crystal & space group & system & functional & result \\
\hline
Mg2Ga5 & I4/mmm & (101) surface, ending in Ga over 2 Ga & r2SCAN meta-GGA & Ga surface-atom displacement along the outward normal, referenced to the slab center -0.34 Å \\
ErAl2 & Fd-3m & (100) surface, ending in half a plane of Er over 2 Al & r2SCAN meta-GGA & Er surface-atom displacement along the outward normal, referenced to the slab center -0.10 Å \\
RhMg2 (101) & I4/mmm, tetragonal & terminated by Mg over Rh & r2SCAN meta-GGA & Mg surface-atom displacement along the outward normal, referenced to the slab center 0.22 Å \\
Zn12Pt7 (100) & Pbam, orthorhombic & terminated by half a plane of Zn over Zn, Zn, 3 Zn, 2 Pt, 3 Pt, 2 Pt, 3 Zn, Zn, Zn and 2 Zn & r2SCAN meta-GGA & Zn surface-atom displacement along the outward normal, referenced to the slab center -0.30 Å \\
SnEu (001) & Cmcm, orthorhombic & terminated by SnEu over SnEu & r2SCAN meta-GGA & Eu surface-atom displacement along the outward normal, referenced to the slab center 0.18 Å; Sn surface-atom displacement along the outward normal, referenced to the slab center 0.16 Å \\
Pb4ZrTi3O12 & I4mm & (100) surface, ending in half a plane of Pb4O4 over ZrTi3O8 & r2SCAN meta-GGA & O surface-atom displacement along the outward normal, referenced to the slab center -0.14 Å; Pb surface-atom displacement along the outward normal, referenced to the slab center -0.09 Å \\
Sc5Rh4Si10 & P4/mbm & (100) surface, ending in half a plane of ScSi2 over Rh, Si, Sc, Si, Si, Sc, Si, Rh, Rh, Si, Sc, Si, Si, Sc, Si, Rh, ScSi2 and Rh & r2SCAN meta-GGA & Si surface-atom displacement along the outward normal, referenced to the slab center -0.12 Å; Sc surface-atom displacement along the outward normal, referenced to the slab center -0.28 Å \\
DyCu4Au & F-43m & (100) surface, ending in half a plane of Au over 2 Cu & r2SCAN meta-GGA & Au surface-atom displacement along the outward normal, referenced to the slab center -0.33 Å \\
A15 IrCr3 (111) & - & terminated by half a plane of Ir over 3 Cr & r2SCAN meta-GGA & Ir surface-atom displacement along the outward normal, referenced to the slab center -0.14 Å \\
RuNbP (001) & Pnma, orthorhombic & terminated by Nb over P & r2SCAN meta-GGA & Nb surface-atom displacement along the outward normal, referenced to the slab center -0.16 Å \\
rock salt PbSe (100) & - & terminated by PbSe over PbSe & r²SCAN+rVV10 & Pb surface-atom displacement along the outward normal, referenced to the slab center -0.10 Å; Se surface-atom displacement along the outward normal, referenced to the slab center -0.05 Å \\
Cr3SnN & P-4m2 & (110) surface, ending in half a plane of Cr over CrSnN & r2SCAN meta-GGA & Cr surface-atom displacement along the outward normal, referenced to the slab center -0.29 Å \\
YP5 (10-1) & P2_1/m, monoclinic & terminated by 2 P over YP2 & r2SCAN meta-GGA & P surface-atom displacement along the outward normal, referenced to the slab center -0.45 Å \\
Mg3N2 & R-3c & (0001) surface, ending in N over 3 Mg & r2SCAN meta-GGA & N surface-atom displacement along the outward normal, referenced to the slab center -0.40 Å \\
Ba2Pd2Ga3 & C2/m & (001) surface, ending in Ga over Ba & r2SCAN meta-GGA & Ga surface-atom displacement along the outward normal, referenced to the slab center -0.53 Å \\
GaPdLiF6 (10-10) & P-31c, trigonal & terminated by half a plane of Pd2F4 over LiGaF4 & r2SCAN meta-GGA & Pd surface-atom displacement along the outward normal, referenced to the slab center -0.57 Å \\
D023-Ga3Zr (114) & I4/mmm, tetragonal & terminated by Ga3Zr over Ga3Zr & r2SCAN meta-GGA & Zr surface-atom displacement along the outward normal, referenced to the slab center -0.09 Å \\
CsSbP2O8 (0001) & P-3, trigonal & terminated by half a plane of Cs over O & r2SCAN meta-GGA & Cs surface-atom displacement along the outward normal, referenced to the slab center -0.45 Å \\
Rh3LaB2 (10-10) & P6/mmm, hexagonal & terminated by half a plane of LaRh over B & r2SCAN meta-GGA & La surface-atom displacement along the outward normal, referenced to the slab center -0.34 Å; Rh surface-atom displacement along the outward normal, referenced to the slab center -0.21 Å \\
CuNd2KS4 (130) & Cmcm, orthorhombic & terminated by half a plane of Cu over K & r2SCAN meta-GGA & Cu surface-atom displacement along the outward normal, referenced to the slab center -0.61 Å \\
ZnGaPS & R3m & (11-20) surface, ending in ZnGaPS over ZnGaPS & r2SCAN meta-GGA & Zn surface-atom displacement along the outward normal, referenced to the slab center -0.43 Å; Ga surface-atom displacement along the outward normal, referenced to the slab center -0.43 Å; P surface-atom displacement along the outward normal, referenced to the slab center 0.24 Å; S surface-atom displacement along the outward normal, referenced to the slab center 0.05 Å \\
SrAg2BiF8 & P-1 & (12-2) surface, ending in SrAg2BiF8 over SrAg2BiF8 & r2SCAN meta-GGA & Sr surface-atom displacement along the outward normal, referenced to the slab center -0.14 Å; Bi surface-atom displacement along the outward normal, referenced to the slab center -0.11 Å \\
Ba3SnP3 & P21/c & (100) surface, ending in half a plane of Ba over P & r²SCAN+rVV10 & Ba surface-atom displacement along the outward normal, referenced to the slab center -0.29 Å \\
SrZrP2O8 (010) & P-1, triclinic & terminated by Sr over O & r2SCAN meta-GGA & Sr surface-atom displacement along the outward normal, referenced to the slab center -0.31 Å \\